Calculated properties

Task: estimate the phonons at Γ and the response to a field (r2SCAN+rVV10) result for lithium calcium germanate (space group #121).
Answer: εs (AMSET input) 9.3 and effective polar optical phonon energy ħω_po 69 meV

Q: What does r²SCAN give for CuMg2Ac (space group #63)?
A: The bulk elastic modulus is 44 GPa.

Task: estimate the r²SCAN result for CuBS2 (space group #122).
Answer: electronic part of the relative permittivity at the r²SCAN level 7.80

Task: estimate the the Bethe-Salpeter equation for an X-ray absorption spectrum (on r2SCAN's bands) result for CsP3O8 (space group #2) (element: P, site: P3) (remark: at one of P's 3 sites).
Answer: σ_abs at the first P K-edge XAS peak (BSE) 0.70 Mb